With MACE-MPA-0 (machine-learned potential), we obtain for SrCeH$_{6}$ [R$\bar{3}$m] a bulk modulus K of 58 GPa.
With PBE+D3(BJ), we obtain for AuBiSe$_{2}$ [P3m1] (lattice parameters set to AuBiS$_{2}$ values) a D(E) averaged from about 0.2 eV below to about 0.2 eV above E$_{F}$ of 0.332 states/eV per atom.